DFT results

orthorhombic TcY3 in Pnma, #62 was studied in a learned potential, quasi-harmonic to first order, on a structure that the potential relaxed and DFT didn't, where its thermal expansion coefficient along the c axis at 300 K from a machine-learned potential equals -1.6 ppm/°C.